With DFT (PBEsol), we obtain for D022 TaAl3 (space group I4/mmm) a ΔEf of -0.32 eV/atom. Measurements on it find a formation enthalpy of -26.1 kcal/mol (298 K).

Calculations on Ba₃HfTi₂O₉ (space group Pmm2) with SevenNet-0 (machine-learned potential) yield a ΔEf of -3.23 eV/atom.

With DFT (PBEsol), we obtain for ordered InP₀.₂As₀.₆Sb₀.₂ (space group Cm) a ΔEf of -0.16 eV/atom.

With DFT (PBEsol), we obtain for BaSnZr₂O₆ (space group P4/mmm) a ΔEf of -2.90 eV/atom.